Computed values

tetragonal ordered CuIn0.5Ga0.5Te2 (#121) (biaxially strained by +1.5% in the (001) plane, cell otherwise fixed) was studied in r²SCAN, where its E(ε) − E(0) equals 4.451 meV/atom and its mean in-plane normal stress in the tension-positive convention equals 1.595 GPa.
rhombohedral AgGaNiSr (#160) (cell parameters taken from SrNiCuGa) was studied in GGA-PBEsol, where its lowest zone-centre optic mode frequency (negative when imaginary) equals 95.99 1/cm.
rhombohedral ordered In0.8Ga0.2P0.4Sb0.6 (#160) was studied in PBE0-1/3, where its average volume per atom equals 29.5 A^3/atom.
Within HSE, rhombohedral Ca2Pt3Sn (#166) is found to have a calculated band gap E_g of 0.00 eV.
Within r²SCAN, Pd2InF8 (C2/m) (+1% uniaxial strain along [010]) is found to have a lattice parameter a of 8.975 Å, a lattice parameter b of 6.929 Å, a length of lattice vector c of 4.926 Å, a ρ of 5.289 g/cm^3, a mean nearest-neighbor separation of 1.972 Å and a d_min(In–first shell) of 2.063 Å.
Within GGA-PBEsol, cubic BiNa2O6Ta (#225) (remark: doubtful) is found to have a hole effective mass (harmonic mean over directions) of 1.546 m₀.
monoclinic Li2Se3SnSrTe (#8) was studied in GGA-PBEsol, where its average volume per atom equals 26.2 A^3/atom.
Within MS2, zirconium tin carbide MAX phase (remark: doubtful: it includes the strain energy of another functional's geometry) is found to have an E_f of -0.91 eV/atom.
trigonal HfSe2Te2V (#164) was studied in rVV10, where its net magnetic moment μ equals 0.20 μB per atom.
Within optB88-vdW, orthorhombic ordered Fe2Sb0.5As0.5 (#74) is found to have a calculated band gap E_g of 0.00 eV.
tetragonal AuIn3Sb4 (#121) was studied in r²SCAN (remark: without LO-TO splitting), where its ω_max(Γ) equals 171 1/cm.
Within vdW-DF-C09, tetragonal PdSi5V4 (#123) is found to have a density of states N(E) averaged over approximately E_F ± 0.2 eV of 0.911 states/eV per atom.
orthorhombic HfMoN4Zr2 (#47) was studied in SevenNet-l3i5 (machine-learned potential), where its shear modulus (VRH average) equals 88.72 GPa, its modulus of elasticity (Hill average) equals 240.5 GPa, its Poisson's ratio ν_H in the Hill approximation equals 0.355, its longitudinal wave speed c_L in a polycrystal equals 6.609 km/s, its speed of sound (shear waves, polycrystal) equals 3.130 km/s and its Debye temperature derived from elastic moduli equals 461.1 K.
Within HSE, MoPd3 (Pmm2) (remark: doubtful: it includes the strain energy of another functional's geometry) is found to have an E_f of -0.01 eV/atom.
orthorhombic CaPb2S5Sn2 (#44) was studied in r²SCAN, where its electron band mass equals 0.25 m₀.
tetragonal CuLuOTe (#129) was studied in GGA-PBEsol (remark: without LO-TO splitting), where its ω_max(Γ) equals 513 1/cm.
Within GGA-PBEsol, rhombohedral ordered Cd0.75Hg0.25S0.5Se0.5 (#160) (remark: without LO-TO splitting) is found to have an ω_max(Γ) of 277 1/cm.
Within PET-OMat-S (machine-learned potential), hexagonal BCr2In (#194) (cell parameters taken from Cr2AlB) (remark: without LO-TO splitting) is found to have an ω_max(Γ) of 782 1/cm.
Within GGA-PBEsol, trigonal Cu3P2Y (#164) is found to have a lowest zone-centre optic mode frequency (negative when imaginary) of 110.3 1/cm.
Within r²SCAN, tetragonal LiN2Ta (#122) is found to have a calculated smallest direct gap of 2.845 eV.
rhombohedral CuGaLaNi (#160) (-3% [1-100] uniaxial strain) was studied in MACE-MPA-0 (machine-learned potential) (remark: without LO-TO splitting), where its ω_max(Γ) equals 220 1/cm.
monoclinic MgPbS4SnZn (#10) was studied in rSCAN (remark: doubtful: the gap is so narrow that the bands may be crossed or inverted), where its calculated band gap E_g equals 0.08 eV.
monoclinic AsBrCl2Zn3 (#6) was studied in WC, where its calculated band gap E_g equals 0.95 eV.
monoclinic As4Se5 (#11) (at 3 GPa) was studied in M11-L, where its calculated band gap E_g equals 1.37 eV.